DFT results

Crystal & Symmetry & Case & Theory & Remark & Photon energy at which absorption reaches 1 per μm [eV] \\
\hline
Tl₃F₅ & Pnma, no. 62 & gap: G0W0, wavelength: 589, thickness: 500 & r2SCAN with independent particles and G0W0's gap, where absorption reaches 1 per μm & 0.34 eV above the gap & 5.03 \\
CuFeO₃ & R3̄, no. 148 & gap: HSE06, wavelength: 193, thickness: 500 & r2SCAN+U with independent particles and HSE06's gap, where absorption reaches 1 per μm & by direct transitions alone, 0.09 eV above the indirect gap & 1.82 \\